[r2SCAN] O vacancy near the interface of SiO₂ on Si₃N₄, within a-SiO₂, 0.4 Å beyond interface 1, first shell of 2 Si (remark: one site in one model; the carrier is trapped on other atoms nearby; the same calculation in HSE06 missed its lab check): effective correlation energy U (charge 0) = 3.45 eV, effective correlation energy U (charge -1) = 0.70 eV